cation-codoped polar orthorhombic Hf₀.₅Zr₀.₅O₂ containing Al (12.5% of cation sites) and Nb (12.5% of cation sites), cell and ions relaxed to zero stress, single Hf₁₂Zr₁₂Al₄Nb₄O₆₄ SQS cell by HSE06 on r²SCAN+rVV10 geometries (remark: not checked against measurements) -> theoretical band gap Eg (counting any defect levels) 4.6 eV